Calculated properties

Q: What does ωB97M-V/SMD//B3LYP-D4 with no outer waters give for aqueous [Hf(C2H3O2)2(OH)2(H2O)2] (pentagonal bipyramidal, singlet, ligand bound by 3 carboxyl O; ligand, in any protonation state: acetate)?
A: The IAO partial charge of Hf is 1.73 e, the mean intrinsic atomic orbital charge per acetate ligand is -0.54 e, the IAO charge per coordinated H2O (avg.) is 0.15 e, the mean IAO charge of the hydroxo ligands is -0.47 e and the IAO charge on the most positive H is 0.440 e.

Q: What does ωB97M-V/SMD//B3LYP-D4 with no outer waters give for the aqueous [HfCl6]²⁻ ion (octahedral, singlet)?
A: The IAO partial charge of Hf is 1.09 e and the mean q_IAO per Cl ligand is -0.52 e.

Q: What does ωB97M-V/SMD//B3LYP-D4 with no outer waters give for aqueous [Hf(H2O)8]⁴⁺ (square antiprismatic, singlet)?
A: The IAO partial charge of Hf is 1.90 e, the IAO charge per coordinated H2O (avg.) is 0.26 e and the IAO charge on the most positive H is 0.459 e.

Task: estimate the ωB97M-V/SMD//B3LYP-D4 with no outer waters result for aqueous [HfCl3(OH)3]²⁻ (octahedral, singlet).
Answer: IAO partial charge of Hf 1.42 e, mean q_IAO per Cl ligand -0.63 e, mean IAO charge of the hydroxo ligands -0.51 e and IAO charge on the most positive H 0.385 e

Q: What does ωB97M-V/SMD//B3LYP-D4 with no outer waters give for the aqueous [Hf(NH2O)(OH)3(H2O)2] complex (distorted pentagonal bipyramidal, singlet, ligand bound by 1 O on N and 1 amine N; ligand, in any protonation state: hydroxylamine)?
A: The IAO partial charge of Hf is 1.65 e, the IAO charge on the NH2O ligand is -0.38 e, the IAO charge per coordinated H2O (avg.) is 0.17 e, the mean IAO charge of the hydroxo ligands is -0.54 e and the IAO charge on the most positive H is 0.435 e.

Task: estimate the ωB97M-V/SMD//B3LYP-D4 with no outer waters result for [HfF3(OH)2(H2O)]- in aqueous media (octahedral, singlet).
Answer: IAO partial charge of Hf 1.78 e, mean q_IAO per F ligand -0.63 e, mean IAO charge of the hydroxo ligands -0.53 e, aqua ligand charge (IAO) 0.17 e and IAO charge on the most positive H 0.436 e

Task: estimate the ωB97M-V/SMD//B3LYP-D4 with no outer waters result for [Hf(O2)(OH)3(H2O)2]- in aqueous media (distorted pentagonal bipyramidal, singlet, ligand bound by 2 O; ligand, in any protonation state: peroxide).
Answer: IAO partial charge of Hf 1.62 e, IAO charge on the O2 ligand -1.22 e, IAO charge per coordinated H2O (avg.) 0.15 e, mean IAO charge of the hydroxo ligands -0.57 e and IAO charge on the most positive H 0.432 e

Q: What does ωB97M-V/SMD//B3LYP-D4 with no outer waters give for the aqueous [Hf(C2O4)(OH)4]²⁻ ion (distorted octahedral, singlet, ligand bound by 2 carboxyl O; ligand, in any protonation state: oxalate)?
A: The IAO partial charge of Hf is 1.67 e, the intrinsic atomic orbital charge on the oxalate ligand is -1.51 e, the mean IAO charge of the hydroxo ligands is -0.54 e and the IAO charge on the most positive H is 0.391 e.

Q: What does ωB97M-V/SMD//B3LYP-D4 with no outer waters give for the aqueous [Hf(HO2)(OH)3(H2O)2] complex (distorted pentagonal bipyramidal, singlet, ligand bound by 1 O and 1 OH, protonated at coordinated O; ligand, in any protonation state: peroxide)?
A: The IAO partial charge of Hf is 1.69 e, the IAO charge on the HO2 ligand is -0.47 e, the IAO charge per coordinated H2O (avg.) is 0.18 e, the mean IAO charge of the hydroxo ligands is -0.52 e and the IAO charge on the most positive H is 0.437 e.